Calculated properties

crystal  symmetry  theory  remark  enthalpy of formation [eV per atom]  measured
RhPtZnGa  Pmmm  GGA-PBEsol  -  -0.61  -
orthorhombic GaCu$_{3}$Ba$_{2}$  Pmm2  GGA-PBEsol  -  -0.07  -
orthorhombic Zn$_{4}$CdSe$_{3}$Te$_{2}$  Imm2  r²SCAN  -  -0.69  -
tetragonal yttrium niobate  I4$_{1}$/amd  LDA  -  -3.45  -
hexagonal PdCeSb  P6$_{3}$/mmc  PET-OMat-S (machine-learned potential)  -  -0.99  -
cubic ZnPtRhY  F-43m  GGA-PBEsol  -  -0.70  -
cubic SnMoTi$_{6}$  Pm-3  r2SCAN+SOC  -  -0.11  -
LaLuCu2O2Te2  P4mm  HSE06  -  -1.99  -
monoclinic ZnNbI$_{4}$  C2/m  PET-OMAD-S (machine-learned potential)  doubtful: it includes the strain energy of another functional's geometry  -0.47  -
Ba3SiSe3SO  Cm  GGA-PBEsol  -  -1.86  -
cubic indium(III) oxide  -  OFR2  -  -1.74  formation enthalpy -926 kJ/mol (bixbyite)
orthorhombic InAgNi  Imma  HSE06  doubtful: it includes the strain energy of another functional's geometry  0.01  -
Sc4Al3GaO12  P-1  HSE06  doubtful: it includes the strain energy of another functional's geometry  -3.30  -
Mg5S4Se  I4/mmm  r²SCAN  -  -1.63  -
triclinic Ga$_{5}$InN$_{4}$As$_{2}$  P1  r2SCAN+SOC  doubtful: it includes the strain energy of another functional's geometry  -0.29  -
tetragonal GaNaGeO$_{4}$  I-4  LDA  doubtful: it includes the strain energy of another functional's geometry  -2.05  -
orthorhombic ordered MgS$_{0.2}$Te$_{0.8}$  Imm2  LDA  -  -0.95  -
AgBSSe  I212121  PET-OMat-S (machine-learned potential)  -  -0.15  -
hexagonal molybdenum phosphide  -  GGA-PBEsol  -  -0.77  -
orthorhombic MoTi$_{2}$Ge$_{2}$Si$_{4}$  C222  GGA-PBEsol  -  -0.56  -
tetragonal TlZnCsCl$_{4}$  I4mm  rMS-RPBEl  -  -1.24  -
monoclinic Hf$_{2}$PbBaO$_{6}$  Cm  LDA  doubtful: it includes the strain energy of another functional's geometry  -3.26  -
trigonal ZnPbTe$_{2}$  P3m1  LDA  -  -0.17  -
orthorhombic CuSrBaSb$_{2}$  Cmc2$_{1}$  GGA-PBEsol  -  -0.71  -
tetragonal InCa$_{2}$O$_{3}$Cl  P4/nmm  vdW-DF-C09  -  -2.50  -
triclinic ordered ZrS$_{0.5}$Se$_{1.5}$  P-1  LDA  doubtful: it includes the strain energy of another functional's geometry  -1.40  -
tetragonal SrNa$_{2}$SbF  P4/mmm  LDA  -  -1.68  -
PdGa2F6  Fm-3m  SevenNet-l3i5 (machine-learned potential)  -  -1.46  -
cubic AlCu$_{2}$Si  Fm-3m  SevenNet-l3i5 (machine-learned potential)  -  0.03  -
trigonal Zn$_{7}$HgS$_{6}$Te$_{2}$  P3m1  GGA-PBEsol  -  -0.58  -
orthorhombic SnMgPAs  I2$_{1}$2$_{1}$2$_{1}$  OFR2  doubtful: it includes the strain energy of another functional's geometry  -0.35  -
CsBaN3O6  R3  r²SCAN  -  -1.08  -